Task: estimate the BEEF-vdW result for a (100)-oriented Sr2IrO3 surface [Immm] (3.6 Å slab) (remark: doubtful).
Answer: WF 2.56 eV

Task: estimate the HSE06 hybrid DFT result for a (100)-oriented SrAu4ZnIn surface [I-4m2] (3.5 Å slab) (remark: doubtful).
Answer: WF 4.77 eV

Q: What does HSE06 hybrid DFT give for a (110)-oriented CoAg3Zn4 surface [P4/mmm] (4.0 Å slab)?
A: The WF is 4.06 eV.

Q: What does HSE06 hybrid DFT give for a (100)-oriented MgCu5 surface [C2/m] (3.9 Å slab)?
A: The WF is 4.28 eV.

Task: estimate the TASK result for a (10-10)-oriented MgYRh surface [P-62m] (6.3 Å slab).
Answer: WF 2.74 eV

Q: What does DFT (PBEsol) give for a (100)-oriented AuIn8 surface [I4/mmm] (9.8 Å slab)?
A: The WF is 3.86 eV.

Task: estimate the r2SCAN meta-GGA result for a (100)-oriented SrCrNiP2 surface [I-4m2] (3.8 Å slab) (remark: doubtful).
Answer: WF 4.33 eV

Task: estimate the HSE06 hybrid DFT result for a (110)-oriented MnPdGa2 surface [P4/mmm] (5.9 Å slab).
Answer: WF 4.57 eV

Task: estimate the WC result for a (100)-oriented film of SrPtAuSn2 (film thickness ~9 Å, plane indexed on the ordered lattice).
Answer: WF 3.73 eV

Task: estimate the HSE06 hybrid DFT result for a (0001) film of Au8AgZn6 (about 11 Å thick (on the ordered crystal's own axes), with Ni for the outermost Au) (remark: doubtful: the k-mesh, or the interpolation on it, may be too coarse).
Answer: WF 4.44 eV

Q: What does HSE06 hybrid DFT give for a (11-20)-oriented Nb4C2SiGe surface [P-6m2] (8.0 Å slab)?
A: The WF is 3.96 eV.

Q: What does HSE12s give for a (100)-oriented Co4PtNi8 surface [C2/m] (7.8 Å slab) (remark: doubtful: the cells may be in different spin or electronic states, so their differences needn't come from the stated change)?
A: The WF is 4.04 eV.

Q: What does optPBE-vdW give for the (100) surface of Pt2ZnGa2 [P4/mbm] (13.9 Å film)?
A: The WF is 5.01 eV.

Task: estimate the r2SCAN meta-GGA result for a (11-20)-oriented Hf2VCN2 surface [P3m1] (9.4 Å slab).
Answer: WF 3.27 eV

Q: What does DFT (PBEsol) give for a (110)-oriented Pt3Sn2 surface [Pnma] (8.9 Å slab)?
A: The WF is 4.77 eV.

Task: estimate the HSE06 hybrid DFT result for a (10-10)-oriented MgScGa surface [P63/mmc] (12.3 Å slab).
Answer: WF 3.94 eV

Task: estimate the MVS result for the (100) surface of RhAgTe4 [P2/m] (10.2 Å film).
Answer: WF 5.51 eV

Task: estimate the DFT (PBEsol) result for a (110)-oriented CoCr2Se4 surface [C2/m] (6.8 Å slab) (remark: doubtful).
Answer: WF 4.93 eV

Task: estimate the MGGAC result for a (10-10)-oriented Y2ZrZn3 surface [P-3m1] (16.8 Å slab).
Answer: WF 3.19 eV

Task: estimate the DFT (PBEsol) result for a (0001) film of Hf2Se (about 12 Å thick, with Zr for the outermost Hf).
Answer: WF 4.27 eV

Q: What does r2SCAN meta-GGA give for a (010)-oriented V2Rh3 surface [Immm] (5.4 Å slab) (remark: doubtful)?
A: The WF is 4.55 eV.

Task: estimate the r2SCAN meta-GGA result for a (010)-oriented PtAgO2 surface [C2/m] (7.7 Å slab).
Answer: WF 5.27 eV

Task: estimate the r2SCAN meta-GGA result for a (110)-oriented HfTi2C3 surface [I4/mmm] (13.3 Å slab).
Answer: WF 4.29 eV

Q: What does r2SCAN+rVV10 give for the (001) surface of Sc4FeTe [C2/c] (10.1 Å film)?
A: The WF is 3.34 eV.